Simulation summary

crystal  symmetry  case  theory  remark  E_f [eV]
YScIn2N4  P2/m  neutral N vacancy (next to 3 In, 2 Sc and 1 Y), 32-atom cell, from the pure elements  MACE-MPA-0 (machine-learned potential)  -  1.92
PuReB2  Pnma  Vac_B (q = 0) defect, 32-atom cell, from the pure elements  PBEsol  -  1.97
In3Al3P4Sb2  P1  Vac_P (q = 0) defect (site 3 of 4), 48-atom cell, from the pure elements  SevenNet-l3i5 (machine-learned potential)  -  2.37
La2Rh4ZnGe3  P-4m2  Rh_Ge (q = 0) defect (5-fold site), 30-atom cell, from the pure elements  r2SCAN  -  1.93
HfNi2ZnAl4  I4/mmm  Vac_Hf (q = 0) defect, 32-atom cell, from the pure elements  SevenNet-0 (machine-learned potential)  -  1.81
TaRuFeAl  F-43m  Vac_Fe (q = 0) defect, 32-atom cell, from the pure elements  PET-OMat-S (machine-learned potential)  -  2.12
Mn2Fe3Ga3  Pmmm  C_i (q = 0) defect, 32-atom cell, from the pure elements  PBEsol  -  -0.55
TiSn3S6Se2  P3m1  Vac_Se (q = 0) defect (site 1 of 2), 36-atom cell, from the pure elements  rVV10  -  0.81
Zr2S3  C2/m  Vac_Zr (q = 0) defect (site 3 of 3), 30-atom cell, S-rich  HSE06  doubtful: it includes the strain energy of another functional's geometry  -1.83
Ag2Cu2Al  P3m1  Vac_Ag (q = 0) defect (next to 6 Ag and 6 Cu), 40-atom cell, from the pure elements  optB88-vdW  doubtful: it includes the strain energy of another functional's geometry  0.65
Ca2RuIr3Si4  P-4m2  Ru_i (q = 0) defect, 40-atom cell, from the pure elements  MACE-MPA-0 (machine-learned potential)  -  2.70
Ca4Al3Si  Pmm2  Al_i (q = 0) defect, 32-atom cell, from the pure elements  HSE06  doubtful: it includes the strain energy of another functional's geometry  0.60
CaLa2SbN  P4/mmm  neutral La-on-Ca antisite, 40-atom cell, from the pure elements  PET-MAD-S 1.6 (machine-learned potential)  -  0.08
ordered InP0.75As0.125Sb0.125  Pm  Sb_In (q = 0) defect (site 3 of 8), 32-atom cell, from the pure elements  MACE-MPA-0+D3(BJ) (machine-learned potential)  -  1.12
Ba2Sr3Ga5Sn  P-6m2  neutral Ga vacancy (3-fold site), 33-atom cell, from the pure elements  PET-OMat-S (machine-learned potential)  -  1.51
Rb2SiAs2  Ibam  Vac_Si (q = 0) defect, 30-atom cell, from the pure elements  LDA  doubtful: it includes the strain energy of another functional's geometry  2.91